Computed values

compound  space group  method  result
Chevrel-phase TlMo6Se8  -  r2SCAN  second-order elastic constant C15 -5.4 GPa
VF3·2H2O  P21/c  r2SCAN+U+rVV10  second-order elastic constant C46 -0.5 GPa
Rb2Cu(SO4)2·6H2O  P21/c  r2SCAN  second-order elastic constant C11 43.0 GPa; second-order elastic constant C12 19.2 GPa; second-order elastic constant C13 25.7 GPa; second-order elastic constant C22 42.0 GPa; second-order elastic constant C23 16.0 GPa; second-order elastic constant C33 39.5 GPa
VFe2Ru  F-43m, No. 216  r2SCAN  second-order elastic constant C11 308 GPa; second-order elastic constant C12 141 GPa; second-order elastic constant C44 110 GPa
BaRu2Ge2  Fddd, No. 70  r2SCAN  second-order elastic constant C44 45.6 GPa; second-order elastic constant C55 52.2 GPa; second-order elastic constant C66 37.2 GPa
Mg2MnTeO6  R3, No. 146  r2SCAN+U  second-order elastic constant C15 -3.2 GPa
potassium hexafluoroaluminate  Fm-3m, No. 225  r2SCAN  second-order elastic constant C11 106 GPa; second-order elastic constant C12 16.5 GPa; second-order elastic constant C44 4.5 GPa
La2AuInTe5  Cmc21  r2SCAN+rVV10  second-order elastic constant C44 19.0 GPa; second-order elastic constant C55 18.3 GPa; second-order elastic constant C66 25.1 GPa
Ba2SrAl2Si2  Immm  r2SCAN  second-order elastic constant C11 104 GPa; second-order elastic constant C12 14.7 GPa; second-order elastic constant C13 18.5 GPa; second-order elastic constant C22 64.4 GPa; second-order elastic constant C23 21.0 GPa; second-order elastic constant C33 64.2 GPa
Ba2Sr2Sb3  C2/m, No. 12  r2SCAN+rVV10  second-order elastic constant C44 18.5 GPa; second-order elastic constant C55 11.7 GPa; second-order elastic constant C66 18.1 GPa; second-order elastic constant C15 -2.2 GPa; second-order elastic constant C25 1.3 GPa; second-order elastic constant C35 -0.4 GPa
Y6P5Se  C2/m, No. 12  r2SCAN  second-order elastic constant C11 170 GPa; second-order elastic constant C12 42.9 GPa; second-order elastic constant C13 55.7 GPa; second-order elastic constant C22 172 GPa; second-order elastic constant C23 56.3 GPa; second-order elastic constant C33 158 GPa
MgNb4VO12  P1, No. 1  r2SCAN+U  second-order elastic constant C45 -0.2 GPa; second-order elastic constant C46 0.2 GPa; second-order elastic constant C56 -2.5 GPa
TiTaS3  P21/m, No. 11  r2SCAN  second-order elastic constant C44 73.0 GPa; second-order elastic constant C55 55.3 GPa; second-order elastic constant C66 51.0 GPa; second-order elastic constant C15 -0.6 GPa; second-order elastic constant C25 3.8 GPa; second-order elastic constant C35 28.6 GPa
ZnNiScO4  C2/c, No. 15  r2SCAN+U  second-order elastic constant C11 246 GPa; second-order elastic constant C12 149 GPa; second-order elastic constant C13 134 GPa; second-order elastic constant C22 229 GPa; second-order elastic constant C23 128 GPa; second-order elastic constant C33 234 GPa
CoNbO4  C2/m, No. 12  r2SCAN+U  second-order elastic constant C11 326 GPa; second-order elastic constant C12 118 GPa; second-order elastic constant C13 115 GPa; second-order elastic constant C22 395 GPa; second-order elastic constant C23 77.1 GPa; second-order elastic constant C33 394 GPa
ZnSnAsP  R3m, No. 160  r2SCAN  second-order elastic constant C11 128 GPa; second-order elastic constant C12 41.3 GPa; second-order elastic constant C13 27.3 GPa; second-order elastic constant C33 114 GPa; second-order elastic constant C44 28.3 GPa; second-order elastic constant C14 -9.3 GPa
Ho2Pt  Pnma, No. 62  r2SCAN  second-order elastic constant C44 27.3 GPa; second-order elastic constant C55 15.3 GPa; second-order elastic constant C66 34.1 GPa
CaIr2Si2  P4/nmm, No. 129  r2SCAN  second-order elastic constant C11 233 GPa; second-order elastic constant C12 140 GPa; second-order elastic constant C13 130 GPa; second-order elastic constant C33 222 GPa; second-order elastic constant C44 54.1 GPa; second-order elastic constant C66 79.5 GPa
LaYIrO6  P-31c, No. 163  r2SCAN  second-order elastic constant C11 226 GPa; second-order elastic constant C12 123 GPa; second-order elastic constant C13 98.2 GPa; second-order elastic constant C33 126 GPa; second-order elastic constant C44 56.8 GPa; second-order elastic constant C15 11.7 GPa
Mn3Fe  Pmm2  r2SCAN  second-order elastic constant C44 60.8 GPa; second-order elastic constant C55 24.4 GPa; second-order elastic constant C66 31.7 GPa
Ca(VO)2(PO4)2  Fdd2, No. 43  r2SCAN+U  second-order elastic constant C11 163 GPa; second-order elastic constant C12 68.8 GPa; second-order elastic constant C13 98.3 GPa; second-order elastic constant C22 222 GPa; second-order elastic constant C23 80.4 GPa; second-order elastic constant C33 259 GPa
tantalum hemicarbide  Pnnm, No. 58  r2SCAN  second-order elastic constant C11 510 GPa; second-order elastic constant C12 174 GPa; second-order elastic constant C13 151 GPa; second-order elastic constant C22 486 GPa; second-order elastic constant C23 149 GPa; second-order elastic constant C33 529 GPa
Ta3Ru5  Cmmm  r2SCAN  second-order elastic constant C44 170 GPa; second-order elastic constant C55 137 GPa; second-order elastic constant C66 142 GPa
Co2PdAl3  P4/mmm, No. 123  r2SCAN  second-order elastic constant C11 268 GPa; second-order elastic constant C12 124 GPa; second-order elastic constant C13 131 GPa; second-order elastic constant C33 255 GPa; second-order elastic constant C44 126 GPa; second-order elastic constant C66 128 GPa